DFT results

Q: What does PBEsol give for P substituting for N (next to 6 Sc) in Sc6AlN7 in R-3 (1 in 14)?
A: The calculated energy of the lowest unoccupied state relative to the highest occupied state is 0.000 eV.

Task: estimate the HSE06 result for S incorporated on the O sublattice (S_O) (next to 1 Ga and 1 Ta) in langasite-type Ca3Ga3Si2TaO14 (1 in 28).
Answer: calculated widest gap in the density of states around E_F 4.646 eV and calculated energy of the lowest unoccupied state relative to the highest occupied state 4.646 eV

Q: What does PET-OMat-S (machine-learned potential) give for intermetallic CaYAuAg in #216 (remark: without LO-TO splitting)?
A: The maximum zone-center phonon frequency (no LO-TO splitting) is 190 cm^-1.

Q: What does SOGGA give for a neutral Zn interstitial in Ag6ZnGa in P4/mmm (32-atom cell, from the pure elements) (remark: doubtful: it includes the strain energy of another functional's geometry)?
A: The E_form is 1.28 eV.

Task: estimate the HSE06 result for Cd4MgS3TeSe in #6.
Answer: ΔH_f -0.80 eV/atom

Q: What does DD-r2SCANH give for Al5In3PAs7 in #6?
A: The calculated widest gap in the density of states around E_F is 2.103 eV and the calculated energy of the lowest unoccupied state relative to the highest occupied state is 2.103 eV.

Task: estimate the PET-OMat-S (machine-learned potential) result for RuAl3 in P42/mnm.
Answer: volume 17.6 Å^3/atom

Q: What does HSE06 give for a neutral Ni vacancy in BaNi2Si in P63/mmc (32-atom cell, from the pure elements) (remark: doubtful: it includes the strain energy of another functional's geometry)?
A: The E_form is 1.06 eV.

Task: estimate the SCAN+rVV10 result for KVCl6 in F-43m (remark: doubtful: it includes the strain energy of another functional's geometry).
Answer: ΔH_f -1.49 eV/atom

Q: What does HSE06 give for Cu6BaSeTe6 in #3?
A: The calculated widest gap in the density of states around E_F is 0.493 eV and the calculated energy of the lowest unoccupied state relative to the highest occupied state is 0.493 eV.

Task: estimate the optPBE-vdW result for lanthanum titanium selenide (LaTi14Se12) in #8.
Answer: near-Fermi-level density of states (DOS, window half-width ≈ 0.4 eV) 0.829 states/eV per atom

Task: estimate the HISS result for Fe substituting for Ga in Ti2GaN in P63/mmc (1 in 8).
Answer: largest on-site spin moment 3.103 μ_B

Q: What does rVV10 give for hafnium tritelluride in #2?
A: The near-Fermi-level density of states (DOS, window half-width ≈ 0.4 eV) is 0.354 states/eV per atom.

Q: What does LDA give for Sb incorporated on the S sublattice (Sb_S) (site 1 of 2) in a sheet of zirconium titanium tin sulfide (ZrTiSnS6) (1 in 24) (remark: doubtful: it includes the strain energy of another functional's geometry)?
A: The ΔE_sub is 1.62 eV.

Q: What does HSE06 give for Pt incorporated on the Pd sublattice (Pt_Pd) in MoSi2-type PdTi2 (20% Pt)?
A: The near-Fermi-level density of states (DOS, window half-width ≈ 0.4 eV) is 0.489 states/eV per atom.

Task: estimate the HSE06 result for C incorporated on the N sublattice (C_N) (site 2 of 4) in gallium aluminum nitride (Ga2Al5N7) in #44 (14.3% C).
Answer: calculated widest gap in the density of states around E_F 1.402 eV and calculated energy of the lowest unoccupied state relative to the highest occupied state 0.000 eV

Q: What does MACE-MPA-0 (machine-learned potential) give for In4Sn3O12 in P1?
A: The volume is 12.6 Å^3/atom.

Task: estimate the PBEsol result for the (110) surface of SrCa2Zn3 in P4/mmm (5.2 Å film).
Answer: surface energy σ 0.66 J/m2

Task: estimate the PBEsol+DMFT result for silver manganese tin sulfide (Ag2MnSnS4) in #121.
Answer: long-time d-shell moment in the paramagnet (maximum over sites) 4.457 μ_B and maximum equal-time d-shell moment 4.506 μ_B

Q: What does HSE06 give for a neutral O vacancy (V_O) (next to 3 Ti) in titanium niobium oxide (TiNbO4) in #51 (24-atom cell)?
A: The near-Fermi-level density of states (DOS, window half-width ≈ 0.4 eV) is 0.132 states/eV per atom, the near-E_F spin polarization is 96.64 %, the net μ_spin per cell is 4 μ_B and the largest on-site spin moment is 0.560 μ_B.

Q: What does BEEF-vdW give for strontium magnesium arsenide (SrMg2As2) in #164?
A: The volume is 25.7 Å^3/atom.

Q: What does WC give for the (110) surface of Hf2ZrNi in P4/mmm (4.5 Å film)?
A: The work function is 3.51 eV.

Q: What does HISS give for the (001) intermetallic Zr3Au2Zn4 surface in #12 (14.0 Å film) (remark: doubtful: it includes the strain energy of another functional's geometry)?
A: The surface energy σ is 1.50 J/m2.

Task: estimate the LDA result for V2NAs in #194 (remark: doubtful: it includes the strain energy of another functional's geometry).
Answer: ΔH_f -1.04 eV/atom